Calculated properties

When a neutral Bi-on-Sb antisite (next to 3 Se and 3 Te) in Bi4Sb2Se3Te6 [P3m1] (60-atom cell) is calculated with vdW-DF-cx, the computed maximum bandgap in the neighbourhood of the Fermi energy is 0.317 eV and the computed E_LUMO − E_HOMO is 0.317 eV.

We ran DFT-r2SCAN on monoclinic TaNbO5 [Cm, no. 8] (remark: doubtful: it relaxed to a cell whose proportions differ from the given one's by over 8%) and found that its average volume per atom is 17 Å³ per atom.

We ran DFT-PBEsol on the (101) surface of Sc4HfPd5 [P4/mmm] (12.8 Å film) and found that its work function φ is 3.8 eV.

We ran DFT-PBEsol on the (11-20) facet of hexagonal RuPt [P-6m2, no. 187] (5.5 Å film) and found that its work function φ is 5.0 eV.

We ran DFT-PBEsol on Zr substituting for Hf (Zr_Hf) in tetragonal ScHfRuCo [P4mm, no. 99] (1 in 8) (remark: doubtful) and found that its total spin moment m_s of the cell is 0.000 Bohr magnetons.

When rhombohedral Be4SeO7 [R3, no. 146] is calculated with DFT-HSE06, the average volume per atom is 8 Å³ per atom.

We ran DFT-HSE06 on orthorhombic KNbO3 [Amm2, no. 38] and found that its computed maximum bandgap in the neighbourhood of the Fermi energy is 3.422 eV and its computed E_LUMO − E_HOMO is 3.422 eV.

We ran rev-vdW-DF2 on a neutral Al vacancy (site 3 of 4) in InAl2PAs2 [P3m1] (48-atom cell, from the pure elements) (remark: doubtful: it includes the strain energy of another functional's geometry) and found that its defect formation energy is 4.1 eV.

When neutral antisite Ca on the Ir sublattice (Ca_Ir) in monoclinic Ca3Ir2B [C2/c, no. 15] (24-atom cell) is calculated with DFT-r2SCAN, the average nearest-neighbor outward relaxation at the defect site is 0.281 Å and the displacement d_max of the most displaced host atom is 1.294 Å.

We ran DFT-PBEsol on the (110) facet of tetragonal Ti4Nb4Ir [I4/mmm, no. 139] (13.6 Å film) and found that its surface energy is 2.3 J/m2.

We ran r2SCAN+D3(BJ) on tetragonal ordered TiIn0.5Ga0.5 [P4/mmm, no. 123] and found that its enthalpy of formation is -0.4 eV per atom.

We ran DFT-r2SCAN on Mg substituting for Si (Mg_Si) in FeB-type TiSi [Pnma, no. 62] (25% Mg) and found that its mean density of states in a window of roughly ±0.4 eV centred on E_F is 0.635 states/eV per atom.